First-principles data

bare TiN(100), reaction MoO2Cl2 → MoO2Cl* + Cl* at a full inhibitor layer of hexafluoroacetylacetone (enol) (bound by Hhfac → C5HO2F6* + ½ H2; 2.8 per nm²), 1.78 nm² cell, gas at 10 Pa by transition-state theory on rev-vdW-DF2//r²SCAN+rVV10 (remark: not checked against measurements; an unconfirmed saddle; its electronic state is in doubt; with estimated vibrations) => Arrhenius activation energy at 400 °C, relative to the adsorbed state 1.02 eV, lg(k/s⁻¹) for the reaction starting from the adsorbed state, 400 °C 2.9, log₁₀ of the forward reaction rate per surface site (s⁻¹) at 400 °C, back reaction ignored -8.3
amorphous Al2O3 with 7.2 OH per nm², reaction O-H* + AlMe2(OiPr) → O-AlMe2* + iPrOH (AlMe2(OiPr) = isopropoxodimethylaluminium) at a full inhibitor layer of acetic acid (bound by AcOH + OH* → C2H3O2* + H2O; 5.4 per nm²), 1.11 nm² cell, gas at 10 Pa by transition-state theory on ωB97M-V//r²SCAN+rVV10 (remark: not checked against measurements; one patch of a glass that a learned potential made; the reference layer relaxed to a lower form; the slab has a lower form; with estimated vibrations) => Arrhenius activation energy at 250 °C, relative to the adsorbed state 2.22 eV, lg(k/s⁻¹) for the reaction starting from the adsorbed state, 250 °C -8.3, common logarithm of the rate coefficient for the reverse process (per second) at 250 °C 6.6, log10 of the reaction probability at 250 °C -17.0
W (110), bare, reaction MoCp2H2 → MoH(C5H5)2* + H* (MoCp2H2 = bis(cyclopentadienyl)dihydridomolybdenum) at a full inhibitor layer of butanethiol (bound by BuSH → C4H9* + S* + ½ H2; 2.7 per nm²), 1.48 nm² cell, gas at 10 Pa by transition-state theory on r²SCAN+rVV10 (remark: not checked against measurements; a spectator ligand has slipped on or left its metal; an unconfirmed saddle; the inhibitors move aside, over an unknown barrier; the top may be a constrained point on the way into the layer; with estimated vibrations) => Arrhenius activation energy at 250 °C, relative to the adsorbed state 0.70 eV, log10 A (s⁻¹), reaction from the adsorbed state, 250 °C 12.2, lg(k/s⁻¹) for the reaction starting from the adsorbed state, 250 °C 5.5, common logarithm of the rate coefficient for the reverse process (per second) at 250 °C 6.1, log10 of the reaction probability at 250 °C -5.6
amorphous Si3N4 with 4.3 NH2 and 4.3 NH per nm², reaction [C5H7O2]* + Mo(PhEt)2 → [C5H7O2]Mo(PhEt)* + PhEt (Mo(PhEt)2 = bis(ethylbenzene)molybdenum) at a full inhibitor layer of acetylacetone (enol) (bound by Hacac + NH2* → C5H7O2* + NH3; 3.4 per nm²), less one molecule per cell,, 1.16 nm² cell, gas at 10 Pa by transition-state theory on r²SCAN+rVV10 (remark: not checked against measurements; crowded by its periodic images; from a constrained structure, not a true saddle; its edge-sharing tetrahedra may be unusually reactive; one patch of a glass that a learned potential made; the slab has a lower form; the top may be a constrained point on the way into the layer; with estimated vibrations) => Arrhenius activation energy at 250 °C, relative to the adsorbed state 1.40 eV, log10 A (s⁻¹), reaction from the adsorbed state, 250 °C 11.6, lg(k/s⁻¹) for the reaction starting from the adsorbed state, 250 °C -1.9
amorphous SiO2 with 4.1 OH per 100 Å² of surface, reaction O-H* + Hf(NEtMe)4 → O-Hf(NEtMe)3* + HNEtMe (Hf(NEtMe)4 = tetrakis(ethylmethylamido)hafnium) at a full inhibitor layer of bis(dimethylamino)dimethylsilane (bound by SiMe2(NMe2)2 + H* → SiC4H12N* + C2H7N; 2.1 per nm²), less one molecule per cell,, 1.45 nm² cell, gas at 10 Pa by transition-state theory on HSE06-D3(BJ)//r²SCAN+rVV10 (remark: not checked against measurements; one patch of a glass that a learned potential made; the reference layer relaxed to a lower form; the slab has a lower form; with estimated vibrations) => Arrhenius activation energy at 250 °C, relative to the adsorbed state 0.27 eV, lg(k/s⁻¹) for the reaction starting from the adsorbed state, 250 °C 10.7, common logarithm of the rate coefficient for the reverse process (per second) at 250 °C 4.0, log10 of the reaction probability at 250 °C -1.1
Cu native-oxide surrogate, Cu2O(100) with 5.6 bridging OH per square nanometer, reaction O-H* + SiMe3(NMe2) → O-SiMe3* + HNMe2 (SiMe3(NMe2) = (dimethylamino)trimethylsilane), 1.43 nm² cell, gas at 10 Pa by transition-state theory on r²SCAN+rVV10 (remark: this method missed its lab check on sticking probabilities) => Arrhenius activation energy at 250 °C, relative to the adsorbed state 0.81 eV, log10 A (s⁻¹), reaction from the adsorbed state, 250 °C 11.9, lg(k/s⁻¹) for the reaction starting from the adsorbed state, 250 °C 4.1, common logarithm of the rate coefficient for the reverse process (per second) at 250 °C -3.1, log10 of the reaction probability at 250 °C -5.1
Mo (110), bare, reaction Mo(NtBu)2(NMe2)2 → Mo(NtBu)(NMe2)2* + NtBu* (Mo(NtBu)2(NMe2)2 = bis(tert-butylimido)bis(dimethylamido)molybdenum), 1.54 nm² cell, gas at 10 Pa by transition-state theory on r²SCAN+rVV10 (remark: this method missed its lab check on sticking probabilities) => Arrhenius activation energy at 250 °C, relative to the adsorbed state 0.48 eV, log10 A (s⁻¹), reaction from the adsorbed state, 250 °C 13.8, lg(k/s⁻¹) for the reaction starting from the adsorbed state, 250 °C 9.2, common logarithm of the rate coefficient for the reverse process (per second) at 250 °C 0.2, log10 of the reaction probability at 250 °C 0.0
a-WO3 surface (4.1 OH nm⁻²) representing the native oxide of tungsten, reaction O-H* + MoO2Cl2 → O-MoO2Cl* + HCl, 1.46 nm² cell, gas at 10 Pa by transition-state theory on HSE06-D3(BJ)//r²SCAN+rVV10 (remark: r2SCAN+rVV10 missed its lab check on sticking probabilities; a lower path may exist; one patch of a glass that a learned potential made; other bonds change too) => Arrhenius activation energy at 250 °C, relative to the adsorbed state 0.45 eV, lg(k/s⁻¹) for the reaction starting from the adsorbed state, 250 °C 7.7, common logarithm of the rate coefficient for the reverse process (per second) at 250 °C 10.5, log10 of the reaction probability at 250 °C -1.9
Ru (0001), bare, reaction [C5H6O2]H* + Hf(OtBu)4 → [C5H6O2]Hf(OtBu)3* + tBuOH (Hf(OtBu)4 = tetrakis(tert-butoxo)hafnium) at a full inhibitor layer of acetylacetone (enol) (bound by Hacac → C5H7O2* + ½ H2; 2.5 per nm²), less one molecule per cell,, 1.57 nm² cell, gas at 10 Pa by transition-state theory on optB88-vdW//r²SCAN+rVV10 (remark: not checked against measurements; an unconfirmed saddle; with estimated vibrations) => Arrhenius activation energy at 250 °C, relative to the adsorbed state 0.65 eV, lg(k/s⁻¹) for the reaction starting from the adsorbed state, 250 °C 5.5, common logarithm of the rate coefficient for the reverse process (per second) at 250 °C 10.2, log10 of the reaction probability at 250 °C -1.7
amorphous Ta2O5 with 4.7 OH per nm², reaction Ru(tmm)(CO)3 → Ru(tmm)(CO)2* + CO (Ru(tmm)(CO)3 = tricarbonyl(trimethylenemethane)ruthenium) at a full inhibitor layer of (dimethylamino)trimethylsilane (bound by SiMe3(NMe2) + H* → SiC3H9* + C2H7N; 3.9 per nm²), 1.27 nm² cell, gas at 10 Pa by transition-state theory on optB88-vdW//r²SCAN+rVV10 (remark: not checked against measurements; from a constrained structure, not a true saddle; one patch of a glass that a learned potential made; the slab has a lower form; with estimated vibrations) => Arrhenius activation energy at 250 °C, relative to the adsorbed state 6.15 eV, lg(k/s⁻¹) for the reaction starting from the adsorbed state, 250 °C -46.5, log10 of the reaction probability at 250 °C -58.1
amorphous HfO2 with 6.7 OH per nm², reaction [C2H3O2]* + Ru(tmm)(CO)3 → [C2H3O2]Ru(tmm)(CO)2* + CO (Ru(tmm)(CO)3 = tricarbonyl(trimethylenemethane)ruthenium) at a full inhibitor layer of acetic acid (bound by AcOH + OH* → C2H3O2* + H2O; 6.7 per nm²), less one molecule per cell,, 1.19 nm² cell, gas at 10 Pa by transition-state theory on HSE06-D3(BJ)//r²SCAN+rVV10 (remark: not checked against measurements; an unconfirmed saddle; one patch of a glass that a learned potential made; with estimated vibrations) => Arrhenius activation energy at 250 °C, relative to the adsorbed state 1.74 eV, lg(k/s⁻¹) for the reaction starting from the adsorbed state, 250 °C -3.5, common logarithm of the rate coefficient for the reverse process (per second) at 250 °C 5.8, log10 of the reaction probability at 250 °C -16.8
bare Co(0001), reaction Ru(EtCp)2 → C14H17Ru* + H* (by C-H scission; Ru(EtCp)2 = bis(ethylcyclopentadienyl)ruthenium) at a full inhibitor layer of aniline (bound by aniline → C6H6N* + ½ H2; 2.0 per nm²), less one molecule per cell,, 1.47 nm² cell, gas at 10 Pa by transition-state theory on r²SCAN+rVV10 (remark: not checked against measurements; an unconfirmed saddle; with estimated vibrations) => Arrhenius activation energy at 250 °C, relative to the adsorbed state 0.40 eV, log10 A (s⁻¹), reaction from the adsorbed state, 250 °C 13.1, lg(k/s⁻¹) for the reaction starting from the adsorbed state, 250 °C 9.3, common logarithm of the rate coefficient for the reverse process (per second) at 250 °C 3.3, log10 of the reaction probability at 250 °C 0.0
Cu (111), bare, reaction Hf(NMe2)4 → C8H23HfN4* + H* (by C-H scission; Hf(NMe2)4 = tetrakis(dimethylamido)hafnium) at a full inhibitor layer of HCOOH (bound by HCOOH → CHO2* + ½ H2; 6.7 per nm²), less one molecule per cell,, 1.48 nm² cell, gas at 10 Pa by transition-state theory on rev-vdW-DF2//r²SCAN+rVV10 (remark: not checked against measurements; an unconfirmed saddle; the inhibitors move aside, over an unknown barrier; with estimated vibrations) => Arrhenius activation energy at 250 °C, relative to the adsorbed state 0.34 eV, lg(k/s⁻¹) for the reaction starting from the adsorbed state, 250 °C 9.9, common logarithm of the rate coefficient for the reverse process (per second) at 250 °C 7.2, log10 of the reaction probability at 250 °C -0.5
amorphous TiO2 with 4.1 OH per 100 Å² of surface, reaction [C4H9S]* + Ru(tmm)(CO)3 → [C4H9S]Ru(tmm)(CO)2* + CO (Ru(tmm)(CO)3 = tricarbonyl(trimethylenemethane)ruthenium) at a full inhibitor layer of butanethiol (bound by BuSH + OH* → C4H9S* + H2O; 2.7 per nm²), 1.46 nm² cell, gas at 10 Pa by transition-state theory on r²SCAN+rVV10 (remark: not checked against measurements; from a constrained structure, not a true saddle; one patch of a glass that a learned potential made; with estimated vibrations) => Arrhenius activation energy at 250 °C, relative to the adsorbed state 1.39 eV, log10 A (s⁻¹), reaction from the adsorbed state, 250 °C 12.7, lg(k/s⁻¹) for the reaction starting from the adsorbed state, 250 °C -0.6, common logarithm of the rate coefficient for the reverse process (per second) at 250 °C 9.9, log10 of the reaction probability at 250 °C -12.0